With r2SCAN+rVV10, we obtain for the reaction AlBr* + F* + SiBr4(g) → AlBr2* + SiFBr3(g) at a top Al atom (originally bonded to 3 O and 3 F) on F-terminated α-Al₂O₃(0001) (15.3 F/nm²) (surface unit cell of 1.37 nm²) (remark: not checked against measurements; a state may be metastable) a reaction energy of the ligand's uptake of 1.26 eV. Calculations on the gas-phase dissociation PtMe2 → PtMe + CH3 with PBE0-D3(BJ)//ωB97X-D3(BJ) (remark: not checked against measurements; includes a large, rough spin-orbit shift) yield a bond dissociation energy at 0 K of 2.67 eV.